Relaxed structures from a DFT study of these cases:
- a 2-atom Mn cluster on bare WC(0001), ending in W
- a single Mn adatom on bare WC(0001), ending in W
- a 3-atom Mn cluster on bare WC(0001), ending in W
- a 4-atom Mn cluster on bare WC(0001), ending in W
- a 5-atom Mn cluster on bare WC(0001), ending in W
- a 6-atom Mn cluster on bare WC(0001), ending in W

They can include metastable forms and reference structures, such as a clean host or a free molecule. Learned potentials proposed many of the starting structures, and made any amorphous part.

A slab (C36MnW48, net moment 3.9 μB), relaxed in r2SCAN+rVV10 with the first 36 atoms held:
85
Lattice="10.0706 0 0 -5.0353 8.7213 0 0 0 27" pbc="T T F"
W 0 0 2
W 5.035 0 2
W 2.518 1.454 2
W 7.553 1.454 2
W 0 2.907 2
W 5.035 2.907 2
W -2.518 4.361 2
W 2.518 4.361 2
W 0 5.814 2
W 5.035 5.814 2
W -2.518 7.268 2
W 2.518 7.268 2
C 1.678 0 3.416
C 6.714 0 3.416
C -0.839 1.454 3.416
C 4.196 1.454 3.416
C 1.678 2.907 3.416
C 6.714 2.907 3.416
C -0.839 4.361 3.416
C 4.196 4.361 3.416
C -3.357 5.814 3.416
C 1.678 5.814 3.416
C -0.839 7.268 3.416
C 4.196 7.268 3.416
W 0 0 4.833
W 5.035 0 4.833
W 2.518 1.454 4.833
W 7.553 1.454 4.833
W 0 2.907 4.833
W 5.035 2.907 4.833
W -2.518 4.361 4.833
W 2.518 4.361 4.833
W 0 5.814 4.833
W 5.035 5.814 4.833
W -2.518 7.268 4.833
W 2.518 7.268 4.833
C 1.679 0 6.251
C 6.715 0 6.251
C -0.839 1.453 6.253
C 4.196 1.455 6.253
C 1.679 2.908 6.254
C 6.714 2.909 6.253
C -0.841 4.361 6.259
C 4.195 4.361 6.254
C -3.357 5.812 6.253
C 1.679 5.814 6.254
C -0.839 7.268 6.253
C 4.196 7.267 6.253
W 5.036 0.003 7.663
W 2.519 1.454 7.667
W 7.551 1.453 7.666
W 0 2.906 7.671
W 5.035 2.909 7.668
W -2.516 4.361 7.677
W 2.519 4.361 7.673
W 0 5.816 7.671
W 5.035 5.813 7.668
W -2.52 7.268 7.666
W 2.519 7.267 7.667
W 5.036 8.718 7.663
C 6.717 0.006 9.102
C 9.22 1.431 9.085
C 4.197 1.456 9.1
C 1.692 2.91 9.105
C 6.712 2.907 9.106
C -0.833 4.361 9.132
C 4.192 4.361 9.109
C 1.691 5.812 9.105
C 6.712 5.814 9.106
C -0.851 7.29 9.085
C 4.196 7.265 9.1
C -3.354 8.715 9.102
W 5.038 0.011 10.451
W 2.523 1.443 10.457
W 7.559 1.455 10.458
W 0.009 2.847 10.463
W 5.034 2.909 10.456
W 2.515 4.361 10.477
W 7.536 4.361 10.479
W 5.034 5.812 10.456
W 0.008 5.874 10.463
W -2.511 7.267 10.458
W 2.523 7.279 10.456
W 5.038 8.71 10.451
Mn -0.281 4.359 12.538

A slab (C36MnW48, net moment 3.9 μB), relaxed in r2SCAN+rVV10 with the first 36 atoms held:
85
Lattice="10.0706 0 0 -5.0353 8.7213 0 0 0 27" pbc="T T F"
W 0 0 2
W 5.035 0 2
W 2.518 1.454 2
W 7.553 1.454 2
W 0 2.907 2
W 5.035 2.907 2
W -2.518 4.361 2
W 2.518 4.361 2
W 0 5.814 2
W 5.035 5.814 2
W -2.518 7.268 2
W 2.518 7.268 2
C 1.678 0 3.416
C 6.714 0 3.416
C -0.839 1.454 3.416
C 4.196 1.454 3.416
C 1.678 2.907 3.416
C 6.714 2.907 3.416
C -0.839 4.361 3.416
C 4.196 4.361 3.416
C -3.357 5.814 3.416
C 1.678 5.814 3.416
C -0.839 7.268 3.416
C 4.196 7.268 3.416
W 0 0 4.833
W 5.035 0 4.833
W 2.518 1.454 4.833
W 7.553 1.454 4.833
W 0 2.907 4.833
W 5.035 2.907 4.833
W -2.518 4.361 4.833
W 2.518 4.361 4.833
W 0 5.814 4.833
W 5.035 5.814 4.833
W -2.518 7.268 4.833
W 2.518 7.268 4.833
C 1.679 0 6.251
C 6.715 0 6.251
C -0.84 1.455 6.253
C 4.197 1.453 6.253
C 1.679 2.909 6.253
C 6.714 2.908 6.254
C -0.84 4.361 6.254
C 4.195 4.361 6.259
C -3.357 5.814 6.254
C 1.679 5.812 6.253
C -0.84 7.267 6.252
C 4.197 7.268 6.253
W 0 0.003 7.664
W 2.515 1.453 7.666
W 7.554 1.454 7.668
W 0 2.909 7.668
W 5.035 2.906 7.672
W -2.516 4.361 7.674
W 2.52 4.361 7.677
W 0 5.813 7.668
W 5.035 5.816 7.672
W -2.517 7.267 7.668
W 2.516 7.268 7.666
W 0 8.718 7.664
C 1.681 0.006 9.102
C 4.184 1.431 9.085
C -0.839 1.456 9.1
C 1.676 2.907 9.105
C 6.726 2.91 9.105
C -0.844 4.361 9.109
C 4.202 4.361 9.131
C -3.344 5.811 9.105
C 1.676 5.814 9.106
C -0.839 7.264 9.1
C 4.184 7.29 9.085
C 1.682 8.715 9.102
W 0.003 0.011 10.451
W 7.559 1.443 10.457
W 2.524 1.455 10.458
W 5.044 2.848 10.464
W -0.001 2.91 10.455
W 2.5 4.36 10.479
W 7.551 4.361 10.477
W -0.001 5.813 10.457
W 5.044 5.874 10.464
W -2.512 7.279 10.457
W 2.524 7.267 10.458
W 0.003 8.71 10.451
Mn 4.742 4.358 12.535

A slab (C36MnW48, net moment 3.7 μB), relaxed in RPBE with the first 36 atoms held:
85
Lattice="10.0706 0 0 -5.0353 8.7213 0 0 0 27" pbc="T T F"
W 0 0 2
W 5.035 0 2
W 2.518 1.454 2
W 7.553 1.454 2
W 0 2.907 2
W 5.035 2.907 2
W -2.518 4.361 2
W 2.518 4.361 2
W 0 5.814 2
W 5.035 5.814 2
W -2.518 7.268 2
W 2.518 7.268 2
C 1.678 0 3.416
C 6.714 0 3.416
C -0.839 1.454 3.416
C 4.196 1.454 3.416
C 1.678 2.907 3.416
C 6.714 2.907 3.416
C -0.839 4.361 3.416
C 4.196 4.361 3.416
C -3.357 5.814 3.416
C 1.678 5.814 3.416
C -0.839 7.268 3.416
C 4.196 7.268 3.416
W 0 0 4.833
W 5.035 0 4.833
W 2.518 1.454 4.833
W 7.553 1.454 4.833
W 0 2.907 4.833
W 5.035 2.907 4.833
W -2.518 4.361 4.833
W 2.518 4.361 4.833
W 0 5.814 4.833
W 5.035 5.814 4.833
W -2.518 7.268 4.833
W 2.518 7.268 4.833
C 1.679 0 6.27
C 6.715 0 6.27
C -0.838 1.454 6.272
C 4.196 1.454 6.272
C 1.679 2.907 6.273
C 6.714 2.909 6.272
C -0.841 4.361 6.277
C 4.195 4.361 6.272
C -3.357 5.812 6.272
C 1.679 5.814 6.273
C -0.838 7.268 6.272
C 4.196 7.267 6.272
W 5.035 0.003 7.699
W 2.518 1.454 7.702
W 7.551 1.453 7.701
W 0 2.906 7.707
W 5.035 2.908 7.702
W -2.516 4.361 7.711
W 2.519 4.361 7.707
W 0 5.816 7.707
W 5.035 5.813 7.702
W -2.519 7.269 7.701
W 2.518 7.267 7.702
W 5.035 8.719 7.699
C 9.221 1.436 9.142
C -0.849 7.285 9.141
C 6.716 0.005 9.155
C 4.196 1.456 9.153
C 1.69 2.909 9.155
C 6.711 2.905 9.157
C -0.835 4.361 9.181
C 4.192 4.361 9.159
C 1.69 5.812 9.154
C 6.711 5.817 9.157
C 4.196 7.266 9.153
C -3.355 8.716 9.155
W 5.038 0.009 10.518
W 2.523 1.445 10.522
W 7.557 1.454 10.525
W 0.011 2.864 10.538
W 5.032 2.909 10.521
W 2.515 4.361 10.54
W 7.533 4.361 10.544
W 5.032 5.812 10.521
W 0.011 5.857 10.538
W -2.514 7.267 10.525
W 2.523 7.276 10.522
W 5.038 8.713 10.518
Mn -0.418 4.361 12.606

A slab (C36MnW48, net moment 2.6 μB), relaxed in PBEsol with the first 36 atoms held:
85
Lattice="10.0706 0 0 -5.0353 8.7213 0 0 0 27" pbc="T T F"
W 0 0 2
W 5.035 0 2
W 2.518 1.454 2
W 7.553 1.454 2
W 0 2.907 2
W 5.035 2.907 2
W -2.518 4.361 2
W 2.518 4.361 2
W 0 5.814 2
W 5.035 5.814 2
W -2.518 7.268 2
W 2.518 7.268 2
C 1.678 0 3.416
C 6.714 0 3.416
C -0.839 1.454 3.416
C 4.196 1.454 3.416
C 1.678 2.907 3.416
C 6.714 2.907 3.416
C -0.839 4.361 3.416
C 4.196 4.361 3.416
C -3.357 5.814 3.416
C 1.678 5.814 3.416
C -0.839 7.268 3.416
C 4.196 7.268 3.416
W 0 0 4.833
W 5.035 0 4.833
W 2.518 1.454 4.833
W 7.553 1.454 4.833
W 0 2.907 4.833
W 5.035 2.907 4.833
W -2.518 4.361 4.833
W 2.518 4.361 4.833
W 0 5.814 4.833
W 5.035 5.814 4.833
W -2.518 7.268 4.833
W 2.518 7.268 4.833
C 1.678 0 6.246
C 6.713 0 6.246
C -0.839 1.454 6.247
C 4.196 1.454 6.247
C 1.678 2.907 6.246
C 6.713 2.907 6.246
C 4.197 4.361 6.246
C -3.357 5.814 6.246
C 1.678 5.815 6.246
C -0.839 7.268 6.247
C 4.196 7.268 6.247
C -0.839 4.361 6.252
W -0.001 0 7.658
W 5.034 0 7.658
W 2.518 1.454 7.658
W 7.551 1.451 7.661
W 0 2.907 7.664
W 5.036 2.906 7.658
W -2.518 4.361 7.663
W 2.521 4.361 7.661
W 0 5.814 7.663
W 5.036 5.815 7.658
W -2.519 7.271 7.661
W 2.518 7.267 7.658
C 6.715 0.003 9.092
C 9.221 1.444 9.082
C 4.196 1.453 9.086
C 1.692 2.911 9.082
C 6.71 2.894 9.082
C -0.84 4.361 9.114
C 4.193 4.361 9.092
C -3.36 5.828 9.082
C 1.692 5.811 9.082
C -0.849 7.277 9.082
C 4.196 7.268 9.086
C -3.355 8.719 9.092
W 5.036 0.005 10.434
W 2.522 1.45 10.433
W 7.552 1.452 10.442
W 5.03 2.905 10.434
W 2.52 4.361 10.442
W 5.03 5.817 10.434
W -2.519 7.269 10.442
W 2.522 7.271 10.433
W 5.036 8.716 10.434
W 0.019 2.875 10.457
W 7.515 4.361 10.456
W 0.019 5.847 10.457
Mn -0.836 4.361 12.308

A slab (C36Mn2W48, net moment 9.1 μB), relaxed in r2SCAN+rVV10 with the first 36 atoms held:
86
Lattice="10.0706 0 0 -5.0353 8.7213 0 0 0 27" pbc="T T F"
W 0 0 2
W 5.035 0 2
W 2.518 1.454 2
W 7.553 1.454 2
W 0 2.907 2
W 5.035 2.907 2
W -2.518 4.361 2
W 2.518 4.361 2
W 0 5.814 2
W 5.035 5.814 2
W -2.518 7.268 2
W 2.518 7.268 2
C 1.678 0 3.416
C 6.714 0 3.416
C -0.839 1.454 3.416
C 4.196 1.454 3.416
C 1.678 2.907 3.416
C 6.714 2.907 3.416
C -0.839 4.361 3.416
C 4.196 4.361 3.416
C -3.357 5.814 3.416
C 1.678 5.814 3.416
C -0.839 7.268 3.416
C 4.196 7.268 3.416
W 0 0 4.833
W 5.035 0 4.833
W 2.518 1.454 4.833
W 7.553 1.454 4.833
W 0 2.907 4.833
W 5.035 2.907 4.833
W -2.518 4.361 4.833
W 2.518 4.361 4.833
W 0 5.814 4.833
W 5.035 5.814 4.833
W -2.518 7.268 4.833
W 2.518 7.268 4.833
C 1.678 0.001 6.253
C 6.714 0.001 6.254
C -0.84 1.454 6.253
C 4.197 1.455 6.254
C 1.677 2.907 6.253
C 6.714 2.908 6.258
C -0.84 4.361 6.256
C 4.197 4.361 6.253
C -3.356 5.815 6.257
C 1.678 5.814 6.253
C -0.84 7.268 6.255
C 4.197 7.266 6.252
W -0.001 0.001 7.665
W 5.034 -0.001 7.669
W 2.518 1.455 7.667
W 7.553 1.453 7.672
W 0 2.909 7.674
W 5.037 2.908 7.674
W -2.518 4.361 7.673
W 2.519 4.36 7.666
W 0 5.813 7.673
W 5.036 5.815 7.672
W -2.518 7.269 7.672
W 2.518 7.266 7.665
C 1.671 0.013 9.093
C -0.83 1.455 9.101
C 4.193 1.452 9.103
C 1.672 2.905 9.107
C 6.714 2.9 9.117
C -0.836 4.36 9.112
C 4.193 4.364 9.102
C -3.358 5.819 9.107
C 1.688 5.811 9.095
C -0.837 7.271 9.111
C 4.197 7.26 9.105
C 1.671 8.707 9.094
W 2.518 4.362 10.45
W 5.045 0.01 10.464
W 7.558 1.405 10.473
W 2.514 1.455 10.454
W 0.004 2.898 10.469
W 5.015 2.903 10.467
W -2.524 4.372 10.513
W 0.024 5.827 10.462
W 5.028 5.817 10.468
W -2.523 7.305 10.46
W 2.519 7.259 10.454
W -5.032 8.717 10.451
Mn 7.061 2.954 12.601
Mn -1.86 5.636 12.669

A slab (C36Mn2W48, net moment 9.3 μB), relaxed in r2SCAN+rVV10 with the first 36 atoms held:
86
Lattice="10.0706 0 0 -5.0353 8.7213 0 0 0 27" pbc="T T F"
W 0 0 2
W 5.035 0 2
W 2.518 1.454 2
W 7.553 1.454 2
W 0 2.907 2
W 5.035 2.907 2
W -2.518 4.361 2
W 2.518 4.361 2
W 0 5.814 2
W 5.035 5.814 2
W -2.518 7.268 2
W 2.518 7.268 2
C 1.678 0 3.416
C 6.714 0 3.416
C -0.839 1.454 3.416
C 4.196 1.454 3.416
C 1.678 2.907 3.416
C 6.714 2.907 3.416
C -0.839 4.361 3.416
C 4.196 4.361 3.416
C -3.357 5.814 3.416
C 1.678 5.814 3.416
C -0.839 7.268 3.416
C 4.196 7.268 3.416
W 0 0 4.833
W 5.035 0 4.833
W 2.518 1.454 4.833
W 7.553 1.454 4.833
W 0 2.907 4.833
W 5.035 2.907 4.833
W -2.518 4.361 4.833
W 2.518 4.361 4.833
W 0 5.814 4.833
W 5.035 5.814 4.833
W -2.518 7.268 4.833
W 2.518 7.268 4.833
C 1.678 0 6.253
C 6.714 0.001 6.254
C -0.84 1.454 6.253
C 4.197 1.454 6.254
C 1.677 2.907 6.253
C 6.713 2.907 6.258
C -0.84 4.361 6.256
C 4.197 4.361 6.253
C -3.356 5.815 6.257
C 1.678 5.814 6.253
C -0.84 7.267 6.254
C 4.197 7.266 6.252
W -0.001 0.002 7.663
W 2.517 1.455 7.665
W 7.553 1.453 7.669
W 0 2.909 7.672
W 5.037 2.908 7.672
W -2.518 4.361 7.671
W 2.519 4.359 7.664
W 0 5.813 7.671
W 5.036 5.815 7.669
W -2.519 7.269 7.67
W 2.518 7.266 7.663
W -0.002 8.72 7.668
C 1.672 0.015 9.094
C -0.829 1.457 9.1
C 4.194 1.453 9.104
C 1.672 2.908 9.107
C 6.716 2.902 9.115
C -0.834 4.362 9.112
C 4.194 4.364 9.103
C -3.358 5.823 9.106
C 1.69 5.812 9.094
C -0.837 7.274 9.109
C 4.198 7.262 9.104
C 1.672 8.707 9.092
W 2.519 4.363 10.449
W -5.032 8.719 10.449
W 5.046 0.009 10.462
W 7.557 1.406 10.468
W 2.514 1.455 10.453
W 0.002 2.901 10.469
W 5.017 2.903 10.467
W -2.526 4.375 10.513
W 0.025 5.829 10.458
W 5.029 5.818 10.466
W -2.521 7.303 10.458
W 2.519 7.259 10.452
Mn 7.07 2.97 12.612
Mn -1.828 5.599 12.676

A slab (C36Mn2W48, net moment 9.5 μB), relaxed in r2SCAN+rVV10 with the first 36 atoms held:
86
Lattice="10.0706 0 0 -5.0353 8.7213 0 0 0 27" pbc="T T F"
W 0 0 2
W 5.035 0 2
W 2.518 1.454 2
W 7.553 1.454 2
W 0 2.907 2
W 5.035 2.907 2
W -2.518 4.361 2
W 2.518 4.361 2
W 0 5.814 2
W 5.035 5.814 2
W -2.518 7.268 2
W 2.518 7.268 2
C 1.678 0 3.416
C 6.714 0 3.416
C -0.839 1.454 3.416
C 4.196 1.454 3.416
C 1.678 2.907 3.416
C 6.714 2.907 3.416
C -0.839 4.361 3.416
C 4.196 4.361 3.416
C -3.357 5.814 3.416
C 1.678 5.814 3.416
C -0.839 7.268 3.416
C 4.196 7.268 3.416
W 0 0 4.833
W 5.035 0 4.833
W 2.518 1.454 4.833
W 7.553 1.454 4.833
W 0 2.907 4.833
W 5.035 2.907 4.833
W -2.518 4.361 4.833
W 2.518 4.361 4.833
W 0 5.814 4.833
W 5.035 5.814 4.833
W -2.518 7.268 4.833
W 2.518 7.268 4.833
C 1.678 0.001 6.254
C 6.714 0.001 6.255
C -0.839 1.454 6.258
C 4.194 1.453 6.253
C 1.678 2.908 6.257
C 6.715 2.907 6.254
C -0.838 4.361 6.257
C 4.196 4.36 6.254
C -3.357 5.812 6.253
C 1.678 5.814 6.255
C -0.839 7.268 6.254
C 4.197 7.269 6.255
W 0 0.001 7.67
W 5.034 0 7.664
W 2.517 1.454 7.671
W 7.554 1.454 7.671
W 0 2.908 7.67
W 5.036 2.906 7.663
W -2.517 4.36 7.67
W 2.518 4.36 7.67
W -0.001 5.815 7.67
W 5.036 5.813 7.663
W -2.519 7.268 7.663
W 2.517 7.267 7.667
C 1.686 0 9.101
C 4.188 1.452 9.107
C 9.231 1.452 9.114
C 1.684 2.91 9.109
C 6.711 2.912 9.102
C -0.84 4.367 9.107
C 4.21 4.359 9.093
C 1.681 5.82 9.11
C 6.716 5.807 9.106
C -0.847 7.28 9.093
C 4.193 7.257 9.098
C 1.672 8.716 9.1
W 5.034 2.908 10.447
W -2.516 7.267 10.447
W 2.518 1.448 10.468
W 7.527 1.44 10.463
W 0.003 2.919 10.515
W 2.547 4.377 10.457
W 7.547 4.359 10.467
W -0.002 5.847 10.458
W 5.038 5.806 10.452
W 2.526 7.28 10.464
W -0.007 8.72 10.453
W 5.036 8.687 10.464
Mn -0.685 1.632 12.628
Mn 0.728 4.138 12.676

A slab (C36Mn2W48, net moment 9.2 μB), relaxed in r2SCAN+rVV10 with the first 36 atoms held:
86
Lattice="10.0706 0 0 -5.0353 8.7213 0 0 0 27" pbc="T T F"
W 0 0 2
W 5.035 0 2
W 2.518 1.454 2
W 7.553 1.454 2
W 0 2.907 2
W 5.035 2.907 2
W -2.518 4.361 2
W 2.518 4.361 2
W 0 5.814 2
W 5.035 5.814 2
W -2.518 7.268 2
W 2.518 7.268 2
C 1.678 0 3.416
C 6.714 0 3.416
C -0.839 1.454 3.416
C 4.196 1.454 3.416
C 1.678 2.907 3.416
C 6.714 2.907 3.416
C -0.839 4.361 3.416
C 4.196 4.361 3.416
C -3.357 5.814 3.416
C 1.678 5.814 3.416
C -0.839 7.268 3.416
C 4.196 7.268 3.416
W 0 0 4.833
W 5.035 0 4.833
W 2.518 1.454 4.833
W 7.553 1.454 4.833
W 0 2.907 4.833
W 5.035 2.907 4.833
W -2.518 4.361 4.833
W 2.518 4.361 4.833
W 0 5.814 4.833
W 5.035 5.814 4.833
W -2.518 7.268 4.833
W 2.518 7.268 4.833
C 1.676 -0.001 6.253
C 6.713 0 6.258
C -0.84 1.454 6.257
C 4.197 1.453 6.253
C 1.678 2.906 6.253
C 6.715 2.908 6.256
C -0.84 4.361 6.255
C 4.197 4.36 6.251
C -3.357 5.815 6.253
C 1.679 5.815 6.253
C -0.838 7.268 6.253
C 4.196 7.268 6.253
W -0.001 0.002 7.674
W 5.037 0 7.672
W 2.519 1.451 7.664
W 7.552 1.454 7.673
W 0 2.906 7.67
W 5.035 2.908 7.669
W -2.519 4.363 7.671
W 2.519 4.359 7.662
W -0.002 5.814 7.668
W 5.035 5.815 7.664
W -2.518 7.269 7.666
W 2.518 7.267 7.67
C -0.835 1.456 9.116
C 4.194 1.456 9.101
C 1.697 2.905 9.089
C 6.711 2.918 9.103
C -0.841 4.369 9.109
C 4.198 4.356 9.102
C -3.362 5.824 9.097
C 1.673 5.801 9.093
C -0.843 7.266 9.103
C 4.206 7.272 9.101
C -3.364 8.72 9.109
C 1.679 8.716 9.115
W 2.519 1.456 10.449
W 5.037 5.812 10.448
W 7.532 1.473 10.514
W 0.035 2.926 10.455
W 5.027 2.908 10.461
W -2.521 4.387 10.463
W 2.522 4.352 10.452
W 0.012 5.823 10.463
W 2.52 7.223 10.47
W -2.521 7.267 10.455
W -0.021 8.714 10.466
W 5.037 8.715 10.472
Mn 7.046 0.072 12.612
Mn 8.455 2.6 12.658

A slab (C36Mn2W48, net moment 6.9 μB), relaxed in RPBE with the first 36 atoms held:
86
Lattice="10.0706 0 0 -5.0353 8.7213 0 0 0 27" pbc="T T F"
W 0 0 2
W 5.035 0 2
W 2.518 1.454 2
W 7.553 1.454 2
W 0 2.907 2
W 5.035 2.907 2
W -2.518 4.361 2
W 2.518 4.361 2
W 0 5.814 2
W 5.035 5.814 2
W -2.518 7.268 2
W 2.518 7.268 2
C 1.678 0 3.416
C 6.714 0 3.416
C -0.839 1.454 3.416
C 4.196 1.454 3.416
C 1.678 2.907 3.416
C 6.714 2.907 3.416
C -0.839 4.361 3.416
C 4.196 4.361 3.416
C -3.357 5.814 3.416
C 1.678 5.814 3.416
C -0.839 7.268 3.416
C 4.196 7.268 3.416
W 0 0 4.833
W 5.035 0 4.833
W 2.518 1.454 4.833
W 7.553 1.454 4.833
W 0 2.907 4.833
W 5.035 2.907 4.833
W -2.518 4.361 4.833
W 2.518 4.361 4.833
W 0 5.814 4.833
W 5.035 5.814 4.833
W -2.518 7.268 4.833
W 2.518 7.268 4.833
C 1.677 0 6.27
C 6.713 0.001 6.277
C -0.839 1.454 6.276
C 4.195 1.453 6.27
C 1.678 2.908 6.271
C 6.715 2.907 6.271
C -0.839 4.361 6.271
C 4.197 4.361 6.269
C -3.356 5.813 6.271
C 1.678 5.816 6.27
C -0.839 7.268 6.27
C 4.196 7.269 6.271
W -0.001 0.002 7.709
W 2.519 1.454 7.699
W 7.552 1.453 7.71
W 0 2.907 7.705
W 5.035 2.909 7.701
W 2.518 4.362 7.697
W 7.552 4.36 7.705
W -0.002 5.812 7.703
W 5.036 5.815 7.699
W -2.518 7.267 7.699
W 2.518 7.268 7.707
W -0.002 8.72 7.705
C 4.187 1.466 9.145
C 1.694 2.909 9.139
C 6.708 2.914 9.149
C 4.2 4.357 9.149
C 1.675 5.812 9.148
C -0.846 7.255 9.144
C 4.207 7.268 9.149
C -0.836 1.457 9.176
C -0.844 4.37 9.154
C -3.354 5.808 9.152
C -3.359 8.719 9.152
C 1.67 8.711 9.174
W 2.506 1.457 10.519
W 0.041 2.943 10.542
W 5.022 2.902 10.521
W -2.51 4.364 10.53
W 2.527 4.363 10.514
W 0.006 5.823 10.528
W 5.042 5.806 10.514
W 2.537 7.237 10.548
W -2.526 7.262 10.516
W -5.021 8.703 10.543
W -0.057 8.718 10.543
W 7.531 1.466 10.576
Mn 6.649 0.003 12.546
Mn 9.023 1.756 12.613

A slab (C36Mn2W48, net moment 5.8 μB), relaxed in PBEsol with the first 36 atoms held:
86
Lattice="10.0706 0 0 -5.0353 8.7213 0 0 0 27" pbc="T T F"
W 0 0 2
W 5.035 0 2
W 2.518 1.454 2
W 7.553 1.454 2
W 0 2.907 2
W 5.035 2.907 2
W -2.518 4.361 2
W 2.518 4.361 2
W 0 5.814 2
W 5.035 5.814 2
W -2.518 7.268 2
W 2.518 7.268 2
C 1.678 0 3.416
C 6.714 0 3.416
C -0.839 1.454 3.416
C 4.196 1.454 3.416
C 1.678 2.907 3.416
C 6.714 2.907 3.416
C -0.839 4.361 3.416
C 4.196 4.361 3.416
C -3.357 5.814 3.416
C 1.678 5.814 3.416
C -0.839 7.268 3.416
C 4.196 7.268 3.416
W 0 0 4.833
W 5.035 0 4.833
W 2.518 1.454 4.833
W 7.553 1.454 4.833
W 0 2.907 4.833
W 5.035 2.907 4.833
W -2.518 4.361 4.833
W 2.518 4.361 4.833
W 0 5.814 4.833
W 5.035 5.814 4.833
W -2.518 7.268 4.833
W 2.518 7.268 4.833
C 1.678 0 6.245
C -0.84 1.454 6.245
C 4.197 1.454 6.245
C 1.678 2.907 6.245
C -0.84 4.361 6.245
C 4.196 4.36 6.245
C -3.357 5.814 6.245
C 1.679 5.814 6.245
C -0.839 7.268 6.245
C 4.196 7.268 6.245
C 6.714 -0.001 6.25
C 6.714 2.908 6.25
W 0.002 0.001 7.659
W 2.518 1.454 7.656
W 7.553 1.454 7.664
W 0.002 2.906 7.66
W 5.035 2.909 7.665
W -2.518 4.361 7.663
W 2.518 4.361 7.656
W -0.001 5.811 7.658
W 5.035 5.817 7.658
W -2.518 7.267 7.655
W 2.517 7.268 7.662
W -0.001 8.72 7.665
C 1.674 0.001 9.084
C -0.824 1.454 9.078
C 4.192 1.455 9.08
C 1.673 2.906 9.085
C 6.711 2.917 9.105
C -0.826 4.362 9.085
C 4.195 4.369 9.081
C 1.671 5.804 9.076
C 6.706 5.825 9.077
C -0.84 7.26 9.081
C 4.211 7.268 9.083
C 1.673 8.711 9.105
W 2.509 1.454 10.428
W 0.002 2.919 10.438
W 2.512 4.354 10.43
W 0.005 5.821 10.438
W 5.041 5.806 10.438
W -2.524 7.274 10.429
W 5.039 8.709 10.436
W 7.581 1.453 10.482
W 5 2.919 10.464
W -2.499 4.404 10.457
W 2.537 7.224 10.455
W -0.036 8.71 10.463
Mn 6.737 0.009 12.344
Mn 6.743 2.861 12.34

A slab (C36Mn3W48, net moment 11.5 μB), relaxed in r2SCAN+rVV10 with the first 36 atoms held:
87
Lattice="10.0706 0 0 -5.0353 8.7213 0 0 0 27" pbc="T T F"
W 0 0 2
W 5.035 0 2
W 2.518 1.454 2
W 7.553 1.454 2
W 0 2.907 2
W 5.035 2.907 2
W -2.518 4.361 2
W 2.518 4.361 2
W 0 5.814 2
W 5.035 5.814 2
W -2.518 7.268 2
W 2.518 7.268 2
C 1.678 0 3.416
C 6.714 0 3.416
C -0.839 1.454 3.416
C 4.196 1.454 3.416
C 1.678 2.907 3.416
C 6.714 2.907 3.416
C -0.839 4.361 3.416
C 4.196 4.361 3.416
C -3.357 5.814 3.416
C 1.678 5.814 3.416
C -0.839 7.268 3.416
C 4.196 7.268 3.416
W 0 0 4.833
W 5.035 0 4.833
W 2.518 1.454 4.833
W 7.553 1.454 4.833
W 0 2.907 4.833
W 5.035 2.907 4.833
W -2.518 4.361 4.833
W 2.518 4.361 4.833
W 0 5.814 4.833
W 5.035 5.814 4.833
W -2.518 7.268 4.833
W 2.518 7.268 4.833
C 1.68 0.002 6.253
C 6.713 0.001 6.252
C -0.838 1.454 6.252
C 4.196 1.454 6.256
C 1.679 2.907 6.256
C 6.711 2.908 6.253
C -0.838 4.361 6.252
C 4.196 4.361 6.256
C -3.358 5.814 6.252
C 1.68 5.813 6.253
C -0.839 7.269 6.252
C 4.196 7.267 6.252
W 5.034 0.003 7.671
W 2.518 1.454 7.674
W 7.555 1.454 7.668
W 0.003 2.908 7.671
W 5.035 2.907 7.674
W -2.516 4.361 7.668
W 2.518 4.361 7.674
W -0.001 5.816 7.668
W 5.034 5.812 7.67
W -2.519 7.267 7.667
W 2.516 7.27 7.668
W 5.035 8.72 7.667
C 4.197 1.45 9.116
C 9.224 1.444 9.098
C 1.675 2.906 9.116
C 6.72 2.905 9.096
C -0.847 4.367 9.099
C 4.196 4.361 9.116
C -3.348 5.815 9.099
C 1.674 5.819 9.095
C -0.844 7.256 9.098
C 4.192 7.276 9.099
C -3.361 8.714 9.096
C 1.688 8.718 9.099
W 10.065 0.003 10.459
W 2.497 1.418 10.507
W 7.554 1.446 10.459
W -0.027 2.906 10.454
W 5.077 2.907 10.506
W -2.518 4.366 10.458
W 2.497 4.397 10.506
W -0.008 5.812 10.458
W 5.048 5.837 10.453
W -2.512 7.264 10.459
W 2.522 7.27 10.458
W 0.013 8.698 10.454
Mn 4.136 1.555 12.625
Mn 1.798 2.905 12.625
Mn 4.136 4.255 12.626
